First-principles data

crystal & symmetry & method & volume [Å³ per atom] \\
\hline
Hf2RuGe & P2_1/m, monoclinic & SevenNet-0 (machine-learned potential) & 18.4 \\